Calculated properties

Crystal & Symmetry & Functional & Result \\
\hline
UNi4Si & Cmmm, #65 & DFT-r2SCAN & largest atomic moment 1.83 μB; magnetisation 0.00 T; size of the spin polarisation at Fermi level 0.0 %; lead of parallel spins over the best other order -27 meV per magnetic atom \\
MnThI6 & P-31c, #163 & r2SCAN+U & density 4.88 g/cm³; energy above competing phases 3 meV/atom \\
Li2Sr2W3O12 & P1, #1 & DFT-HSE06 & volume 15.0 Å³/atom \\
LaReN3 & R-3c, #167 & DFT-r2SCAN & shear modulus 105 GPa; Young's modulus 279 GPa \\
CuCo2O4H & R-3m, #166 & r2SCAN+rVV10 & formation energy -1.22 eV/atom \\
Li2Sn & Fm-3m, #225 & DFT-PBE & net magnetic moment 0.00 μB/atom \\
ordered Hf0.5Zr0.5Br2 & P2_1/m, #11 & r2SCAN+rVV10 & net magnetic moment 0.00 μB/atom \\
CsRbZrF6 & F-43m, #216 & DFT-HSE06 & calculated least direct gap 9.06 eV \\
Sm2Mo2C3 & C2/m, #12 & DFT-r2SCAN & formation energy -0.35 eV/atom \\
Al5C3N & P6_3mc, #186 & DFT-HSE06 & calculated least direct gap 2.45 eV \\
CsKCoO3 & Aem2, #39 & r2SCAN+U & calculated band gap 1.85 eV \\
Li5TlO4 & Pmmn, #59 & DFT-r2SCAN & calculated band gap 2.06 eV \\